## Se(110) surface [Pbam], 14.5 Å thick film
SevenNet-l3i5 (machine-learned potential) results
γ_surf: 0.03 J/m^2
experiment: Se (P3121): mean surface energy 0.291 J/m² (sessile drop)

## GeSiO4(110) surface [I4_1md], 6.5 Å thick film
DFT (PBE) results
γ_surf: 0.81 J/m^2